DFT results

r²SCAN on HSE06 geometries run on 4H-silicon carbide (P6_3mc), pair made of C-site F and Si-site vanadium, 4H polytype, charge -1, spin 3/2, on the hexagonal site of Si and the quasi-cubic site of C, about Cs symmetry, nucleus: V with 1 F at 1.97 Å and 3 C at 2.04 to 2.13 Å, part of the defect and with the most spin (remark: transition-metal guests' couplings missed their lab check; the orbital term is left out, and may be large) finished: isotropic hyperfine constant a_iso of vanadium-51 = -4.84 MHz, vanadium-51 axial hyperfine parameter b (with A∥ = a + 2b) = 32.2 MHz
PBEsol on HSE06 geometries run on HfSiO4 (I41/amd), vanadium (V, which isn't a vacancy) on Hf's site, charge -2, spin 3/2, about C2v symmetry, nucleus: V with 6 O at 2.12 to 2.22 Å, part of the defect and with the most spin (remark: transition-metal guests' couplings missed their lab check; the orbital term is left out, and may be large) finished: isotropic hyperfine constant a_iso of vanadium-51 = -132 MHz, vanadium-51 axial hyperfine parameter b (with A∥ = a + 2b) = -4.94 MHz